At the DFT (PBEsol) level, Ti5Si3C (space group P63/mcm) (+1.5% biaxial strain in the (0001) plane) shows a strain normal to the (0001) plane of -0.765 %.
According to DFT (PBEsol), SnSi3 (space group R3m) (+1.5% biaxial strain in the (0001) plane) has a strain normal to the (0001) plane of -0.720 %.
According to PBE+D3(BJ), MoSSe (space group P3m1) (+0.75% biaxial strain in the (0001) plane) has a strain normal to the (0001) plane of -0.278 %.
According to DFT (PBE), 4H-SiC (-1.6% biaxial strain in the (0001) plane) has a strain normal to the (0001) plane of 0.314 %.
According to DFT (PBE), HfC (space group P63mc) (-0.5% biaxial strain in the (0001) plane) has a strain normal to the (0001) plane of 0.949 %.
At the DFT (PBE) level, Cd2SeTe (space group R3m) (+1% biaxial strain in the (0001) plane) shows a strain normal to the (0001) plane of -0.780 %.
At the r²SCAN+D3(BJ) level, CdI2-type MgI2 (-1.6% biaxial strain in the (0001) plane) shows a strain normal to the (0001) plane of 0.861 %.
At the DFT (PBEsol) level, alpha-GeTe (space group R3m) (-1.5% biaxial strain in the (0001) plane) shows a strain normal to the (0001) plane of 1.418 %.
According to DFT (PBEsol), MnS (space group R-3m) (+3.6% biaxial strain in the (0001) plane) has a strain normal to the (0001) plane of -3.293 %.
At the DFT (PBE) level, MgZn2S2Se (space group P3m1) (-3% biaxial strain in the (0001) plane) shows a strain normal to the (0001) plane of 2.036 %.
At the DFT (PBE) level, Pb4S2SeTe (space group R3m) (-3% biaxial strain in the (0001) plane) shows a strain normal to the (0001) plane of 3.046 %.
At the DFT (PBE) level, NbHfN2 (space group P-6m2) (+0.5% biaxial strain in the (0001) plane) shows a strain normal to the (0001) plane of -0.257 %.
At the PBE+D3(BJ) level, Ga2TeSe (space group R3m) (-0.5% biaxial strain in the (0001) plane) shows a strain normal to the (0001) plane of 0.368 %.
At the DFT (r2SCAN) level, GeTiO4 (space group P312) (-1% biaxial strain in the (0001) plane) shows a strain normal to the (0001) plane of 0.269 %.
According to DFT (PBEsol), C14 Al2Hf (-1.6% biaxial strain in the (0001) plane) has a strain normal to the (0001) plane of 0.847 %.
At the DFT (PBE) level, AlZn (space group R-3m) (+3% biaxial strain in the (0001) plane) shows a strain normal to the (0001) plane of -2.944 %.
At the DFT (PBE) level, MoCrN2 (space group P-3m1) (+1.5% biaxial strain in the (0001) plane) (remark: doubtful) shows a strain normal to the (0001) plane of -0.800 %.
According to DFT (PBEsol), ZnMgO2 (space group P3m1) (-0.75% biaxial strain in the (0001) plane) has a strain normal to the (0001) plane of 0.838 %.
At the DFT (PBE) level, AlPO4 (space group P63mc) (+1.2% biaxial strain in the (0001) plane) shows a strain normal to the (0001) plane of -0.956 %.
According to DFT (PBEsol), Sn4Ir3Fe (space group R3) (+0.8% biaxial strain in the (0001) plane) (remark: not the ground state) has a strain normal to the (0001) plane of -1.278 %.
According to PBE+D3(BJ), VW3S7Se (space group P3m1) (+1% biaxial strain in the (0001) plane) has a strain normal to the (0001) plane of -0.307 %.
At the rVV10 level, hexagonal GeSb4Te7 (space group P-3m1) (+2.4% biaxial strain in the (0001) plane) shows a strain normal to the (0001) plane of -2.535 %.
At the PBE+D3(BJ) level, MoSeTe (space group P-6m2) (-0.75% biaxial strain in the (0001) plane) shows a strain normal to the (0001) plane of 0.327 %.
At the DFT (r2SCAN) level, CaCu5-type SrCu5 (space group P6/mmm) (+4.5% biaxial strain in the (0001) plane) shows a strain normal to the (0001) plane of -3.628 %.
At the DFT (PBE) level, wurtzite CuCl (space group P63mc) (+1% biaxial strain in the (0001) plane) shows a strain normal to the (0001) plane of -0.992 %.
At the DFT (PBEsol) level, Fe2O3 (space group R-3c) (-3% biaxial strain in the (0001) plane) shows a strain normal to the (0001) plane of 3.719 %.
According to r²SCAN+rVV10, MoZrSe3Te (space group P3m1) (-2.4% biaxial strain in the (0001) plane) has a strain normal to the (0001) plane of 1.343 %.
According to DFT (PBEsol), WC-type TaN (-0.5% biaxial strain in the (0001) plane) has a strain normal to the (0001) plane of 0.188 %.
According to DFT (PBE), K4ZnCSe (space group R3m) (-2% biaxial strain in the (0001) plane) has a strain normal to the (0001) plane of 0.794 %.
At the PBE+D3(BJ) level, Pb2TiS6 (space group P-3m1) (-1.5% biaxial strain in the (0001) plane) shows a strain normal to the (0001) plane of 1.421 %.
At the DFT (PBE) level, HfTi6C7 (space group R-3m) (-4.5% biaxial strain in the (0001) plane) shows a strain normal to the (0001) plane of 2.631 %.
At the DFT (PBEsol) level, InScN2 (space group R-3m) (-0.8% biaxial strain in the (0001) plane) shows a strain normal to the (0001) plane of 0.456 %.